DFT results

L12 Fe3Pt (111) surface, 8.5 Å film by EAM (force field) → surface energy 2.09 J/m2